DFT results

[GGA-PBE] rock-salt YSe, at 0.5 GPa: near-Fermi-level density of states (DOS, window half-width ≈ 0.2 eV) = 0.515 states/eV per atom, average Fermi velocity = 8.196 10⁵ m/s